DFT results

DD-RSH-CAM predicts that P on O's site in MgO in Fm-3m has a distance from the P atom to its nearest neighbour, Mg (charge -1) of 2.28 Å and a displacement of the P atom from the lattice site (charge -1) of 0.00 Å.
DFT (r2SCAN) gives interstitial P in rutile MgF2 in P42/mnm a distance from the P atom to its nearest neighbour, Mg (charge -3) of 2.36 Å.